{"formula": "Sr2LaGaO5", "sg": "Fmmm, No. 69", "case": "F incorporated on the O sublattice, site 8e at 0.25 0.25 0, in the growth that favours it most", "xc": "r2SCAN with HSE06 band edges", "remark": "further charges may be stable", "ΔE_f(q = +1) with the Fermi energy at the VBM [eV]": -2.61, "ΔE_f(q = -1) with the Fermi energy at the VBM [eV]": 5.63}
{"formula": "Mg5Rh4Au(101) surface", "sg": "P4/mmm, No. 123", "case": "outermost layer a half layer of MgAu, subsurface MgRh", "xc": "r²SCAN", "vacuum work function [eV]": 3.9}
{"formula": "wurtzite aluminium nitride", "case": "N interstitial neighboring a N interstitial", "xc": "HSE06", "remark": "the host may rearrange around N_i–N_i(-4); N_i–N_i(-4) may not be converged", "M_tot (q = -4) [μ_B]": 0}
{"formula": "gallium(II) selenide", "sg": "C2/m, No. 12", "case": "H in an interstitial position, in the growth that favours it most", "xc": "r2SCAN+rVV10 with HSE06 band edges", "ΔE_f(q = +1) with the Fermi energy at the VBM [eV]": 0.51, "ΔE_f(q = 0) with the Fermi energy at the VBM [eV]": 2.30, "ΔE_f(q = -1) with the Fermi energy at the VBM [eV]": 3.10}
{"formula": "apatite-type barium fluoride phosphate(11-20) surface", "case": "outermost layer a half layer of Ba4F2, subsurface O", "xc": "r²SCAN", "outward relaxation of surface F atoms relative to the slab center [angstrom]": -0.22}
{"formula": "Cu2HfTe2S", "sg": "C2/m, No. 12", "case": "F incorporated on the S sublattice", "xc": "r2SCAN with HSE06 band edges", "trap level E_t − E_v (0/+) [eV]": 0.38, "donor ionization energy (0/+) [eV]": 0.03}
{"formula": "BiCu3Se4(001) surface", "sg": "I-42m, No. 121", "case": "outermost layer a half layer of Cu, subsurface 2 Se", "xc": "r²SCAN", "tensile surface stress τ averaged over in-plane directions [N/m]": 0.1}
{"formula": "Sr2CoRuSi2", "sg": "P-4m2, No. 115", "xc": "r2SCAN+rVV10", "relaxation strain of the exfoliated layer [%]": -0.3, "centre-to-centre layer separation in the crystal [angstrom]": 8.55, "closest atomic contact between neighboring layers [angstrom]": 4.48}
{"formula": "ε-cobalt monosilicide(110) surface", "case": "outermost layer Si, subsurface CoSi", "xc": "r²SCAN", "tensile surface stress τ averaged over in-plane directions [N/m]": 3.2}
{"formula": "Sr2GaAlSe5", "sg": "Cmc21", "case": "Ga on Al's site", "xc": "r2SCAN+rVV10 with HSE06 band edges", "trap level E_t − E_v (0/+) [eV]": 0.23, "donor ionization energy (0/+) [eV]": 2.04, "acceptor ionization energy (-/0) [eV]": 1.96, "trap depth E_c − E_t (-/0) [eV]": 0.30}
{"formula": "MgGeAs2", "sg": "I-42d", "case": "Ge vacancy", "xc": "r2SCAN with HSE06 band edges", "remark": "further charges may be stable", "ZPL (h⁺ capture at q = -2) [eV]": 1.16, "relaxation energy E_rel (hole capture, initial charge -2) [eV]": 0.57, "mean energy of the phonons coupled to hole capture by a centre of charge -2 [meV]": 9, "Huang–Rhys factor (lower bound) for hole capture in the -2 charge state": 64.3, "classical activation barrier to radiationless hole capture at a centre of charge -2 [eV]": 0.15, "E_em (radiative h⁺ capture, initial charge -2) [eV]": 0.59}
{"formula": "SrIn2Se4", "sg": "Fddd, No. 70", "case": "Nd incorporated on the Sr sublattice, site 8a at 0.12 0.12 0.12", "xc": "HSE06", "remark": "further charges may be stable; 4f levels left out", "trap level E_t − E_v (0/+) [eV]": 2.52, "donor ionization energy (0/+) [eV]": 0.03}
{"formula": "FeNiP6", "sg": "C2/m", "case": "(001) surface, ending in 2 P over Ni2P2", "xc": "r²SCAN", "vacuum work function [eV]": 5.2}
{"formula": "Cu2CdGeSe2S2", "sg": "Fmm2, No. 42", "case": "Cu vacancy defect", "xc": "HSE06", "acceptor ionization energy (-/0) [eV]": 0.05, "trap depth E_c − E_t (-/0) [eV]": 1.17}
{"formula": "Ba5SnTe6", "sg": "C2/m, No. 12", "case": "Te interstitial", "xc": "r2SCAN+rVV10 with HSE06 band edges", "remark": "further charges may be stable", "trap level E_t − E_v (2-/0) [eV]": 1.85, "trap depth E_c − E_t (2-/0) [eV]": 0.45}
{"formula": "MnSbTe4", "sg": "C2/m, No. 12", "xc": "r2SCAN+rVV10", "volume per atom [Å3/atom]": 29}
{"formula": "Sn2TeS6", "sg": "P-31m, No. 162", "xc": "HSE06", "theoretical monolayer band gap [eV]": 1.79}
{"formula": "Bi2CoO3(SO4)", "sg": "Pbcm, No. 57", "case": "(010) slab, outermost layer a half layer of O, subsurface Co", "xc": "r2SCAN+U+rVV10", "surface formation energy [J/m^2]": 0.9}
{"formula": "Ca3MgTe4(001) surface", "sg": "P4/mmm, No. 123", "case": "outermost layer CaTe, subsurface CaTe and CaTe, from the bulk band edges", "xc": "HSE06", "ionisation energy [eV]": 4.8}
{"formula": "Ho2Si4CN6", "sg": "P21/c, No. 14", "case": "P incorporated on the C sublattice", "xc": "DD-RSH-CAM", "remark": "further charges may be stable; 4f levels left out", "trap level E_t − E_v (0/+) [eV]": 4.27, "donor ionization energy (0/+) [eV]": 0.74, "acceptor ionization energy (-/0) [eV]": 4.49, "trap depth E_c − E_t (-/0) [eV]": 0.52}
{"formula": "AgxCu1−xAlO2 (x = 0.9)", "sg": "R-3m, No. 166", "case": "random mixed crystal", "xc": "HSE06", "theoretical E_g [eV]": 2.8}
{"formula": "InGaAs2", "case": "Pt migration by the interstitial mechanism, ordered zinc-blende, charge 0", "xc": "r²SCAN", "3D migration barrier [eV]": 0.67}
{"formula": "cubic scandium(III) oxide", "sg": "Ia-3, No. 206", "case": "Mg incorporated on the Sc sublattice neighboring F incorporated on the O sublattice", "xc": "HSE06", "binding energy of the complex (> 0 is attractive) for (F_{O}–Mg_{Sc})[+] formed from F_{O}[+] + Mg_{Sc}[0] [eV]": 0.26, "binding energy of the complex (> 0 is attractive) for (F_{O}–Mg_{Sc})[0] formed from F_{O}[+] + Mg_{Sc}[-] [eV]": 0.52}
{"formula": "VxSn1−xO2 (x = 0.375)", "sg": "P42/mnm, No. 136", "case": "random mixed crystal", "xc": "r2SCAN+U", "mean absolute spin magnetic moment within V atomic spheres [μ_B]": 0.84}
{"formula": "T2-MgAl2C2", "case": "Mg vacancy defect", "xc": "HSE06", "remark": "further charges may be stable", "acceptor ionization energy (-/0) [eV]": 0.02, "trap depth E_c − E_t (-/0) [eV]": 2.47, "trap level E_t − E_v (2-/-) [eV]": 0.09, "trap depth E_c − E_t (2-/-) [eV]": 2.40}
{"formula": "PbxSr1−xSe (x = 0.244)", "sg": "Fm-3m, No. 225", "case": "random mixed crystal", "xc": "r2SCAN+rVV10", "E_form [eV/atom]": -2.0}
{"formula": "KDy(C2O4)(SO4)·H2O(001) surface", "sg": "P21/c, No. 14", "case": "outermost layer O, subsurface 2 H (out of DyH2), O, S, 2 O, O, Dy (out of DyH2) and O, from the bulk band edges", "xc": "HSE06", "remark": "4f levels left out", "ionisation energy [eV]": 8.9}
{"formula": "VTe4", "sg": "P4/mcc, No. 124", "xc": "r2SCAN+rVV10", "E_form [eV/atom]": -0.2}
{"formula": "V2Te2O9", "sg": "P21/c", "case": "interstitial Te", "xc": "r2SCAN with HSE06 band edges", "photoluminescence linewidth at room temperature for recombination of a valence-band hole with the defect in charge state +3 [eV]": 0.52}
{"formula": "SrBi2O4", "sg": "C2/m", "case": "Ni on Bi's site, site 4i at 0.42 0 0.73", "xc": "HSE06", "FWHM at room temperature of the luminescence from electron capture by a centre of charge 0 [eV]": 0.74}
{"formula": "ZB indium(III) phosphide", "case": "Se incorporated on the P sublattice", "measured": "InP (F-43m): defect level below the conduction band 7 meV (for Se, donor)", "xc": "HSE06", "remark": "further charges may be stable", "donor ionization energy (0/+) [eV]": 0.00}
{"formula": "RbLiHfS3", "sg": "Cmcm, No. 63", "case": "Hf vacancy defect, in the growth that favours it most", "xc": "r2SCAN with HSE06 band edges", "remark": "further charges may be stable", "formation energy (E_F = E_g/2) [eV]": 2.27}